DFT results

| compound | system | functional | N–S bond length at the defect [Å] |
|---|---|---|---|
| baddeleyite-type hafnium oxide | nitrogen–sulfur complex (N_O–S_O), net charge +1, oxygen site of coordination number 3, defect symmetry C1 | PBEsol at r2SCAN's lattice | 1.723 |